First-principles data

Within PBEsol, a single Pt adatom on Pt(111) with a quarter monolayer of I (remark: the adatom is metastable, as it's lower once it enters or rearranges the surface; the added element's arrangement is assumed) is found to have a d_min(adatom–I) at the lowest-energy adsorption site of 2.58 Å, an adatom z coordinate at its ground-state site, with the clean surface's topmost atom at z = 0 of -0.18 Å, a q_Bader at the most stable adsorption site of -0.11 e and an abs(ms) of the adatom from Hirshfeld partitioning, lowest-energy adsorption site of 0.00 μB.